Calculated properties

We ran PBEsol on HSE06 geometries on N on C's site next to Si on C's site in C (space group Fd-3m) (charge 0, spin 1/2, about Cs symmetry, nucleus: C with 4 C at 1.53 to 1.55 Å, 2.35 Å from the atom with the most spin) and found that its isotropic ¹³C hyperfine coupling a is 24.9 MHz, its axial ¹³C hyperfine coupling b (A∥ = a + 2b) is 2.02 MHz and its net spin on the atom (in its Voronoi cell) is 0.021 electrons.
We ran HSE06 on the F-Sc pair (Fᵢ–Sc_Si) in 4H-SiC (4H polytype, charge +1, spin 1/2, on the quasi-cubic site of Si, about Cs symmetry, nucleus: C with 4 Si at 1.87 to 1.90 Å, 2.75 Å from the atom with the most spin, mean of 2 alike) and found that its isotropic ¹³C hyperfine coupling a is 13.6 MHz, its axial ¹³C hyperfine coupling b (A∥ = a + 2b) is 6.40 MHz, its net spin on the atom (in its Voronoi cell) is 0.056 electrons, its net s spin on the atom (in its PAW sphere) is 0.003 electrons and its net p spin on the atom (in its PAW sphere) is 0.033 electrons.